Calculated properties

CsZn2NpCl8 in R-3 | DFT-HSE06 | calculated E_g (direct): 3.89 eV
ScYSb2 in P4/mmm | r²SCAN+rVV10 | L*: 71 | color coordinate a*: 0.00 | colour coordinate b*: 1 | chroma in the CIE L*a*b* colour space: 1
CaRhPd2B in P4/mmm | DFT-r2SCAN | real permittivity ε′ at 633 nm: -0.68 | imaginary permittivity ε″ at 633 nm: 30
Cu4Ni2Y in I4/mmm | DFT-r2SCAN | 4d orbital population per Y atom (occupied states): 2.5 | normalized first moment of the occupied Y 4d projected density of states about E_F: -3.12 eV | 3d orbital population per Ni atom (occupied states): 8.9 | normalized first moment of the occupied Ni 3d projected density of states about E_F: -1.59 eV | 3d orbital population per Cu atom (occupied states): 9.7 | normalized first moment of the occupied Cu 3d projected density of states about E_F: -3.30 eV
IrCo2Nb in P4/mmm | DFT-r2SCAN | ΔE_f: -0.2 eV atom⁻¹
SnCl4 in P21/c | r²SCAN+rVV10 | mean Sn Bader volume: 16.0 Å³ | mean Cl Bader volume: 33.2 Å³
C4H12Cu3N20 in P-1 | DFT-HSE06 | max. abs. magnetic moment per Cu atom (within atomic spheres): 0.67 Bohr magnetons
BaSbSe3 in P21/c | r²SCAN+rVV10 | DOS(E_F): 0.055 per eV per atom
CaBi2TaO8 in Cmmm | DFT-r2SCAN | C44: 52.2 GPa | C55: 71.3 GPa | C66: 28.8 GPa
α-sodium azanide in Fddd | DFT-HSE06 | calculated band-gap energy: 3.3 eV
AuPd2Sc2 in C2/c | DFT-r2SCAN | DOS(E_F): 0.52 per eV per atom
ScLiRbBr5 in C2/c | r²SCAN+rVV10 | average net Bader charge per Rb atom: 0.86 e | average net Bader charge per Li atom: 0.90 e | average net Bader charge per Sc atom: 1.94 e | average net Bader charge per Br atom: -0.74 e
Al4Pt2NiLa in R-3m | DFT-r2SCAN | ε″ (interband, 3 eV): 9.9 | ε″ (interband, 5 eV): 7.9
BiSc2Sb in P63/mmc | r²SCAN+rVV10 (remark: metallic, and in good metals electrons carry most of the heat) | Pugh's ductility index (B/G): 1.70 | v_l: 4.30 km/s | speed of sound (transverse waves): 2.47 km/s | mean sound velocity v_m: 2.74 km/s | Debye temperature: 275 K | κ_ph,min: 0.58 W/m·K
PdNi2Sc5 in I4/mcm | DFT-r2SCAN | ρλ product along the least favorable axis: 31.0 ×10⁻¹⁶ Ω m²
Sc2FePtC in P4/mmm | DFT-r2SCAN | C-site V_zz: -1.96 ×10²¹ V/m² | C quadrupolar asymmetry parameter η_Q: 0.00
CmOAt in P4/nmm | DFT-HSE06 | calculated E_g (direct): 3.60 eV | calculated SOC-corrected band gap: 2.69 eV
Zr4Ta2Al3C3 in C2/c | DFT-r2SCAN | plasma frequency: 2.84 eV | rms band velocity at the Fermi level: 4.15 ×10⁵ m/s | ρ_0 × λ: 27.1 ×10⁻¹⁶ Ω m² | plasma frequency along the direction where it is lowest: 2.58 eV | ω_p,max: 3.00 eV | best-axis ρλ: 25.9 ×10⁻¹⁶ Ω m²
Co2SiP in P21/c | DFT-r2SCAN | bare Drude plasma energy: 2.73 eV | lowest of the three principal unscreened plasma energies: 2.05 eV | lowest plasmon excitation energy: 22.01 eV | solar absorptance at zero transmittance: 52 % | luminous transmittance of a 10 nm thick film: 23 % | energy width ΔE of the hyperbolic window: 0.00 eV
Mg3Mn5O4(BO3)4 in P1 | r²SCAN+U | NN B–O separation: 1.34 Å | NN Mn–O separation: 1.88 Å | NN Mg–O separation: 2.00 Å
CuCo3 in R-3m | DFT-r2SCAN | small-sphere absorption in water over the 400–700 nm range: 15 μm²/μm³ | small-sphere absorption in water over the 700–1350 nm range: 4.0 μm²/μm³
BaSr2Ca2F10 in I4/mmm | DFT-r2SCAN | DOS effective mass m_d* of the conduction band: 1.2 mₑ | effective density of states in the conduction band at 300 K: 3.3e+19 cm^-3 | ΔE to next CB: 0.69 eV | m_h: 13 mₑ | density-of-states mass m_d* for holes: 14 mₑ | effective valence band density of states (300 K): 1.3e+21 cm^-3
FeZnBi2O6 in P4mm | r²SCAN+U | unsigned quadrupole coupling constant (QCC) of Zn: 14.2 MHz | highest ν_NQR(Zn): 4.26 MHz | Fe-site V_zz: -5.80 ×10²¹ V/m² | Fe quadrupolar asymmetry parameter η_Q: 0.00
TiNa2OS2 in P21/c | r²SCAN shifted to the HSE06 gap | energy at which direct absorption first reaches 1 per micrometre: 3.76 eV | calculated absorption onset relative to the band gap: 0.10 eV | energy at which direct absorption first reaches 10 per micrometre: 3.82 eV | direct absorption coefficient at 589 nm: 0.00 per μm | photovoltaic efficiency limit of a 0.5 μm film from direct optical transitions: 0.4 %